Computed values

With r²SCAN+U, we obtain for RbFeCl3 in C2/c a Rb 4p electron count per atom (filled states) of 6.0, a DOS-weighted average of E − E_VBM over occupied Rb 4p states of -9.93 eV, a Fe 3d electron count per atom (filled states) of 6.2, a DOS-weighted average of E − E_VBM over occupied Fe 3d states of -3.66 eV, a Cl 3p electron count per atom (filled states) of 5.7 and a DOS-weighted average of E − E_VBM over occupied Cl 3p states of -2.62 eV.

With r2SCAN, we obtain for monoclinic FrLa(SeO₃)₂ in C2/c, monoclinic an O 2p electron count per atom (filled states) of 4.8 and a DOS-weighted average of E − E_VBM over occupied O 2p states of -2.29 eV.

With r²SCAN+rVV10, we obtain for triclinic C₁₀H₁₇AuCuN₆O in P1̄, triclinic an O 2p electron count per atom (filled states) of 5.1, a DOS-weighted average of E − E_VBM over occupied O 2p states of -3.68 eV, a N 2p electron count per atom (filled states) of 3.4, a DOS-weighted average of E − E_VBM over occupied N 2p states of -4.59 eV, a H 1s electron count per atom (filled states) of 0.6 and a DOS-weighted average of E − E_VBM over occupied H 1s states of -5.76 eV.

With r²SCAN+U+rVV10, we obtain for trigonal K₃AgMn₂Br₈ in P3̄m1, trigonal a K 3p electron count per atom (filled states) of 6.0, a DOS-weighted average of E − E_VBM over occupied K 3p states of -13.22 eV, an Ag 4d electron count per atom (filled states) of 9.9, a DOS-weighted average of E − E_VBM over occupied Ag 4d states of -2.35 eV, a Mn 3d electron count per atom (filled states) of 5.2 and a DOS-weighted average of E − E_VBM over occupied Mn 3d states of -3.37 eV.